r²SCAN predicts that Si on C's site near the interface of SiO2 on 4H-SiC(11-20) (0.3 Å into the 4H-SiC from interface 2, at a site bonded to 1 O + 3 Si) (remark: one site in one model; a metastable level in HSE06; includes a wider rearrangement of the stack; its depth differs with its charge; the same calculation in HSE06 missed its lab check) has a (-1/-2) charge transition level above the VBM of 4H-SiC of 2.38 eV.
TASK predicts that an O vacancy near where Al2O3 meets the (0001) face of 4H-SiC (depth 3.4 Å in a-Al2O3 from interface 1 with the Si face (0001) of 4H-SiC, site with 3 Al neighbours) (remark: one site in one model; includes a wider rearrangement of the stack; not converged with the cell's size; a lower structure may be missing; the same calculation in HSE06 missed its lab check) has a (+2/0) charge transition level above the VBM of 4H-SiC of 1.99 eV.